First-principles data

CuGaTeS [Cc], missing S atom by DD-RSH-CAM -> transition level above valence band (+2/0) 0.27 eV, transition level below conduction band (+2/0) 1.72 eV, transition level above valence band (0/-1) 1.25 eV, transition level below conduction band (0/-1) 0.74 eV, transition level above valence band (-1/-2) 1.31 eV, transition level below conduction band (-1/-2) 0.68 eV
anosovite-type Ta$_{3}$N$_{5}$, Ru incorporated on the Ta sublattice, site (0, 0.13, 0.56), multiplicity 8, Wyckoff letter f by r2SCAN with HSE06 band edges -> zero phonon line (hole capture at charge -1) 1.42 eV, relaxation energy (hole capture at charge -1) 0.44 eV, mean phonon energy (hole capture at charge -1) 67 meV, lower bound on the Huang Rhys factor (hole capture at charge -1) 6.6, classical barrier to nonradiative capture (hole capture at charge -1) 0.55 eV, emission peak if radiative (hole capture at charge -1) 0.98 eV
Ba$_{3}$Y$_{2}$O$_{6}$ [I4/mmm], antisite Y on the Ba sublattice, Wyckoff position 2a (0, 0, 0) by r2SCAN with HSE06 band edges (remark: further charges may be stable) -> unpaired electrons (charge +1) 0.00, unpaired electrons (charge 0) 1
(001)-oriented SrRuO$_{3}$ surface [P2$_{1}$/m], terminated by O over RuO by r2SCAN -> filled surface states above valence top 0.21 eV, tensile surface stress averaged over directions 2.7 N/m
Ca2TiO4 [Fddd], (111) surface, ending in Ca over O, from the bulk band edges by r2SCAN -> electron affinity 0.34 eV
RbAg$_{3}$S$_{2}$ [C2/m], Cd incorporated on the Ag sublattice, lattice site 4i, frac. coords [0.4, 0, 0.35] by HSE06 -> transition level above valence band (+1/0) 1.12 eV, transition level below conduction band (+1/0) 0.02 eV
(110)-oriented ScMn$_{2}$ surface [Cmcm], terminated by Sc$_{2}$Mn over 2 Mn by r2SCAN -> tensile surface stress averaged over directions 0.1 N/m
Hg0.25Mn0.75Se [F-43m], random alloy by r2SCAN+rVV10 -> mean sizes of spin moments in atomic spheres (Mn) 4.23 μB
(010)-oriented Hg$_{2}$BeTe$_{3}$ surface [Cmc2$_{1}$], terminated by Te over Be, from the bulk band edges by r2SCAN+rVV10 -> ionization potential 5.15 eV
(01$\bar{2}$)-oriented C$_{14}$H$_{8}$N$_{2}$O$_{6}$U surface [P$\bar{1}$], terminated by O over H by r2SCAN+rVV10 -> outer atoms move out from slab middle (O) 0.01 Å
(101)-oriented Ca$_{3}$Au$_{3}$In surface [Pnma], terminated by 2 Au over Au by r2SCAN -> surface energy 0.84 J/m²
(001)-oriented IrAl$_{4}$Ge surface [I4$_{1}$/amd], terminated by 4 Al over IrGe and, on the other side, terminated by IrGe over 4 Al by r2SCAN -> mean surface energy 1.87 J/m², mean tensile surface stress averaged over directions 2.1 N/m
(100)-oriented BaSn$_{2}$S$_{4}$ surface [Pnma], terminated by Ba over 2 S, from the bulk band edges by r2SCAN+rVV10 -> electron affinity 2.73 eV
Ag2BeSiSe4 [I-4], Se on Si's site by HSE06 (remark: further charges may be stable) -> transition level above valence band (+1/0) 0.53 eV, transition level below conduction band (+1/0) 1.92 eV, transition level above valence band (0/-2) 1.61 eV, transition level below conduction band (0/-2) 0.83 eV
NiPd$_{3}$Si$_{4}$ [P2$_{1}$/m], single phosphorus impurity atom by r2SCAN (remark: it replaces Si) -> heat of solution at saturation 0.67 eV, change of volume -0.1 Å³ per solute atom
(0001)-oriented CoGa$_{4}$ surface [R$\bar{3}$m], terminated by Ga over Ga and Co by r2SCAN -> surface energy 1.21 J/m²